DFT results

According to rev-vdW-DF2, atomic I adsorbed on Al/Cu-terminated θ-CuAl2(101) has a shortest bond from adsorbate I to surface Al of 2.63 Å and a shortest bond from adsorbate I to surface Cu of 2.74 Å.